{"formula": "tetragonal Nb-In compound Nb8In (210) surface", "sg": "I4/mmm, no. 139", "xc": "r2SCAN", "surface formation energy [J/m^2]": 2.1}
{"formula": "Sr6Nb2O11", "sg": "P1", "case": "(1-13) surface", "xc": "r²SCAN+rVV10", "surface formation energy [J/m^2]": 1.2}
{"formula": "orthorhombic MgB2O4 (101) surface", "sg": "Pbcn, no. 60", "xc": "r²SCAN+rVV10", "surface formation energy [J/m^2]": 0.7}
{"formula": "α-CF4 (31-2) surface", "sg": "C2/c, no. 15", "xc": "r²SCAN+rVV10", "surface formation energy [J/m^2]": 0.1}